1. B₄P₃Sb in P4̄3m: DFT (PBE) directionally averaged hole effective mass (harmonic mean) 0.292 m_e
2. Ge2As2Te5 in P-3m1, +2.4% biaxial strain in the (0001) plane, other dimensions held: r²SCAN+rVV10 directionally averaged hole effective mass (harmonic mean) 0.182 m_e
3. ordered ZnS₀.₅Se₀.₅ in P4̄m2, +1.5% biaxial strain in the (110) plane, other dimensions held: GLLB-SC directionally averaged hole effective mass (harmonic mean) 0.354 m_e
4. GdO₃Sc in P3m1: DFT (PBEsol) directionally averaged hole effective mass (harmonic mean) 0.975 m_e, maximum site-projected spin moment 6.766 Bohr magnetons
5. CSn in P6₃mc, +3% biaxial strain in the (0001) plane: DFT (PBEsol) directionally averaged hole effective mass (harmonic mean) 0.160 m_e, E(ε) − E(0) 26.72 meV per atom, ⟨σ∥⟩ (tension positive) 8.801 GPa
6. O₃Pb₂Zn, atomically thin sheet, on the lattice of ZnSn2O3: DFT (LDA) (remark: doubtful) directionally averaged hole effective mass (harmonic mean) 0.767 m_e
7. ordered GaSe₀.₇₅S₀.₂₅ in P6̄m2: PBE+D3(BJ) directionally averaged hole effective mass (harmonic mean) 0.251 m_e
8. BiSbO4 in P21/c, -3% biaxial strain in the (001) plane: DFT (PBEsol) (remark: doubtful) directionally averaged hole effective mass (harmonic mean) 1.544 m_e
9. Ge₂SbScTe₅ in P3m1: GLLB-SC directionally averaged hole effective mass (harmonic mean) 0.126 m_e
10. AlIn₂N₄Y in I4̄: DFT (r2SCAN) (remark: doubtful) directionally averaged hole effective mass (harmonic mean) 2.127 m_e
11. La2ScAlO6 in P-6m2: DFT (PBEsol) directionally averaged hole effective mass (harmonic mean) 2.101 m_e
12. ordered In₀.₅Ga₀.₅P₀.₇₅As₀.₂₅ in Pmm2, -1% uniaxial strain along [100]: DFT (PBEsol) directionally averaged hole effective mass (harmonic mean) 0.119 m_e, E(ε) − E(0) 0.797 meV per atom, σ (uniaxial, tension positive) -1.051 GPa
13. ZrTiO4 in P21/m: SCAN directionally averaged hole effective mass (harmonic mean) 2.056 m_e
14. BeCd₄Se₈Zn₃ in Pm: DFT (LDA) directionally averaged hole effective mass (harmonic mean) 0.240 m_e
15. CdLi₂S₄Sn in Pmn2₁, -1.5% biaxial strain in the (010) plane: DFT (PBE) directionally averaged hole effective mass (harmonic mean) 0.801 m_e, E(ε) − E(0) 2.432 meV per atom, ⟨σ∥⟩ (tension positive) -1.032 GPa
16. CdO₂Pb, atomically thin sheet, -1% biaxial strain in its plane: PBE+D3 directionally averaged hole effective mass (harmonic mean) 0.636 m_e, E(ε) − E(0) 1.628 meV per atom, average in-plane stress (tensile positive) -0.574 N/m
17. AgCl₅Li₄ in R3̄m, +2% uniaxial strain along [11-20]: DFT (LDA) (remark: doubtful) directionally averaged hole effective mass (harmonic mean) 2.268 m_e
18. Cl₈ScTa in P2: DFT (PBE) (remark: doubtful) directionally averaged hole effective mass (harmonic mean) 2.170 m_e
19. C₂HfSi in P3m1, +1% uniaxial strain along [0001]: DFT (r2SCAN) directionally averaged hole effective mass (harmonic mean) 0.836 m_e, E(ε) − E(0) 0.702 meV per atom, σ (uniaxial, tension positive) 1.856 GPa
20. KCs3BrICl2 in P4/mmm, +4.5% shear strain between [001] and [100]: DFT (PBEsol) (remark: doubtful) directionally averaged hole effective mass (harmonic mean) 1.020 m_e
21. BaMg₂S₃ in Cmcm: DFT (PBE) directionally averaged hole effective mass (harmonic mean) 1.753 m_e
22. AlF₆Na₃ in Fm3̄m: WC (remark: doubtful) directionally averaged hole effective mass (harmonic mean) 3.284 m_e
23. ordered Sn₀.₇₅Ge₀.₂₅O in Cm, at 8 GPa: DFT (PBEsol) directionally averaged hole effective mass (harmonic mean) 1.007 m_e
24. ordered Ge₀.₃₇₅Si₀.₆₂₅ in Amm2: WC (remark: doubtful: the gap is so narrow that the bands may be inverted) directionally averaged hole effective mass (harmonic mean) 0.161 m_e